First-principles data

[r2SCAN] ZnHf5Sb3 (P6_3/mcm): transition temperature T_c calculated with μ* set to 0.10 = 0.11 K, transition temperature T_c calculated with μ* set to 0.16 = 0.00 K